PBE gives CuScF4 (R-3m) an electron effective mass of 0.60 m_e. AM05 predicts that zinc-blende CdTe (F-43m) (on the lattice of HgTe) has an electron effective mass of 0.06 m_e. In the lab, unstrained CdTe (zincblende, F-43m) shows an electron mass of 0.11 m_e (300 K). PBE+D3(BJ) predicts that BrMg₂P (R3m, #160) has an electron effective mass of 0.19 m_e. LDA predicts that SnGe2SiO8 (C2/m) (-3% biaxial strain in the (001) plane) has an electron effective mass of 0.32 m_e. MS2 predicts that manganese dibromide (MnBr₂) (C2/m, #12) (remark: doubtful) has an electron effective mass of 1.81 m_e. LDA+U predicts that stannic oxide (SnO₂) (P4₂/nmc, #137) has an electron effective mass of 0.15 m_e. Experiment gives SnO2 (P42/mnm) an electron mass of 0.3 m_e (density-of-states). PBEsol predicts that In2HfGeO7 (Cm) has an electron effective mass of 0.37 m_e. SCAN gives Ba₂O₆ScTa (Pmm2, #25) an electron effective mass of 0.51 m_e. GLLB-SC predicts that CdPbS₂ (P3m1, #156) (at 1 GPa) has an electron effective mass of 0.47 m_e. LDA gives MgCd2ZnO4 (P3m1) (remark: doubtful: the gap is so narrow that the bands may be inverted) an electron effective mass of 0.09 m_e. PBEsol predicts that F₁₂KLiSb₂ (R3̄m, #166) has an electron effective mass of 1.03 m_e. LDA predicts that S₃Se₅W₄ (P3m1, #156) has an electron effective mass of 0.36 m_e.